First-principles data

r²SCAN gives Al₁₂Ga₉In₃Ge₂As₂₂ (P1, no. 1) (close pair) a shortest Ge–Ge distance of 2.989 Å.

r²SCAN predicts that Al₇In₄GeAs₁₀Sb₂ (Cm, no. 8) (far pair) has a shortest Ge–Ge distance of 8.032 Å.

r²SCAN gives Al₇Ti₈Ge (Immm, no. 71) (close pair) a shortest Ge–Ge distance of 3.018 Å.

r²SCAN gives Al₅GaGeBN₈ (P1, no. 1) (close pair) a shortest Ge–Ge distance of 2.726 Å.

r²SCAN gives In₅Rb₆GeAs₆ (C2/m, no. 12) (close pair) a shortest Ge–Ge distance of 3.435 Å.

r²SCAN predicts that In7GeN6As2 (P1) (middle pair) has a shortest Ge–Ge distance of 4.096 Å.